Calculated properties

According to r2SCAN, SnMg₂SiAs₄ [I4̄] has an a-axis length of 5.994 Å and a unit-cell edge length c of 11.35 Å.
When VKS2O8 (R-3) is measured, a = 4.781, c = 23.545 Å (single crystal, 143 K). At the PBEsol level, VKS₂O₈ [R3̄] shows an a-axis length of 4.792 Å and a unit-cell edge length c of 24.21 Å.
At the r2SCAN level, Ga at the Ge position (4-fold site) in Au₄Sr₂Ge₃As [C222] (1 in 9) shows an a-axis length of 6.356 Å, a b lattice parameter of 6.395 Å, a unit-cell edge length c of 10.67 Å, a mean dopant-site bond length (CN = 4) of 2.658 Å and a ΔV/V (per-atom volumes) of -0.080 %.
At the r2SCAN level, N at the O position (next to 2 Ru) in RuTiBa₂O₆ [P4/mmm] (1 in 18) shows an a-axis length of 3.973 Å, a unit-cell edge length c of 8.072 Å, a mean dopant-site bond length (CN = 2) of 1.813 Å and a ΔV/V (per-atom volumes) of 0.143 %.
According to r2SCAN, Co substituting for Hf in tetragonal SrHfO3 [I4/mcm] (1 in 6) has an a-axis length of 5.650 Å, a unit-cell edge length c of 8.168 Å, a mean dopant-site bond length (CN = 6) of 1.917 Å and a ΔV/V (per-atom volumes) of -4.031 %.
In the lab, Cs2UO4 (I4/mmm) shows a = 4.38, c = 14.79 Å (K2MgF4 type) and a density of 6.6 g/cm³ (tetragonal, 298 K). At the HSE06 level, Cs2UO4 [I4/mmm] shows an a-axis length of 4.406 Å, a unit-cell edge length c of 15.08 Å, a mass density of 6.440 g/cm³, a mean NN distance of 2.337 Å and a shortest interatomic distance of 1.889 Å.
At the PBEsol level, a 2D form of Ge₄SSe₃ shows an a-axis length of 3.897 Å, a b lattice parameter of 8.124 Å and an out-of-plane distance between the outermost atoms of 2.654 Å.
According to r2SCAN, Ga₂In₃Mg₄ [C2/m] has an a-axis length of 9.637 Å, a b lattice parameter of 4.467 Å, a unit-cell edge length c of 9.453 Å, a mass density of 5.005 g/cm³, a mean NN distance of 2.974 Å and a conventional-cell β of 108.6 degrees.
According to r2SCAN+rVV10, Co substituting for Ru in RuI3 [P-31m] (1 in 6) has an a-axis length of 6.786 Å, a unit-cell edge length c of 6.551 Å, a mean dopant-site bond length (CN = 6) of 2.604 Å and a ΔV/V (per-atom volumes) of 0.691 %.
According to r2SCAN, Pb substituting for Ga (site 2 of 3) in ScIn2Ga3N6 [P3m1] (16.7% Pb) has an a-axis length of 3.398 Å, a unit-cell edge length c of 16.67 Å, a mean dopant-site bond length (CN = 4) of 2.304 Å and a ΔV/V (per-atom volumes) of 4.694 %.
According to PBEsol, Al₈PAs₅Sb₂ [Cm] has an a-axis length of 26.75 Å, a b lattice parameter of 4.078 Å and a unit-cell edge length c of 7.064 Å.
According to PBEsol, Zr at the Ta position (next to 12 Mn, 3 Ta and 1 Ti) in Mn₈Ta₃Ti [P3m1] (1 in 9) has an a-axis length of 4.740 Å, a unit-cell edge length c of 7.796 Å, a mean dopant-site bond length (CN = 16) of 2.839 Å and a ΔV/V (per-atom volumes) of 0.728 %.
At the r2SCAN level, Ti5Ta3C4 [R3m] shows an a-axis length of 6.105 Å and a unit-cell edge length c of 14.99 Å.
According to r2SCAN, C at the N position in PdLaGeN [P4/nmm] (1 in 8) has an a-axis length of 3.981 Å, a unit-cell edge length c of 8.916 Å, an avg. dopant–NN distance of 1.898 Å and a ΔV/V (per-atom volumes) of 0.591 %.
According to r2SCAN+rVV10, W₂Ta₂S₃Se₅ [P3m1] has an a-axis length of 3.326 Å and a unit-cell edge length c of 25.57 Å.
At the r2SCAN level, Pt₄Co [I4/mmm] shows an a-axis length of 2.732 Å and a unit-cell edge length c of 19.46 Å.
At the r2SCAN+rVV10 level, GeSb₂Te₄ [R3m] shows an a-axis length of 4.227 Å and a unit-cell edge length c of 42.91 Å.
According to r2SCAN, Ga₃ZnAg₄Ca₂ [C222] has an a-axis length of 6.052 Å, a b lattice parameter of 6.063 Å and a unit-cell edge length c of 11.14 Å.
According to PBEsol, Sb at the Ni position (site 1 of 2) in Ni₄CaO₈ [R3̄m] (25% Sb) has an a-axis length of 5.860 Å, a unit-cell edge length c of 16.23 Å, a mean dopant-site bond length (CN = 6) of 2.004 Å and a ΔV/V (per-atom volumes) of 5.814 %.
At the r2SCAN level, Na substituting for Sr in SrGaSi [I41md] (1 in 10) shows an a-axis length of 4.379 Å, a unit-cell edge length c of 14.64 Å, a mean dopant-site bond length (CN = 12) of 3.296 Å and a ΔV/V (per-atom volumes) of -0.852 %.
At the r2SCAN+D3(BJ) level, Mo₂S₃Te [P2/m] shows an a-axis length of 5.606 Å, a b lattice parameter of 3.257 Å and a unit-cell edge length c of 12.96 Å.
At the r2SCAN level, Cu₄Ag [I4/mmm] shows an a-axis length of 2.678 Å, a unit-cell edge length c of 17.64 Å, a mass density of 9.503 g/cm³, a mean NN distance of 2.531 Å and a shortest interatomic distance of 2.493 Å.
At the r2SCAN level, W at the Ta position in TaCaNO₂ [I4/mcm] (1 in 8) shows an a-axis length of 5.462 Å, a unit-cell edge length c of 8.124 Å, a mean dopant-site bond length (CN = 6) of 1.992 Å and a ΔV/V (per-atom volumes) of -0.193 %.
At the r2SCAN level, Cd at the Au position in AuSr₂Ge₃ [Fmmm] (1 in 4) shows an a-axis length of 8.706 Å, a b lattice parameter of 9.330 Å, a unit-cell edge length c of 14.98 Å, a mean dopant-site bond length (CN = 3) of 2.577 Å and a ΔV/V (per-atom volumes) of 1.254 %.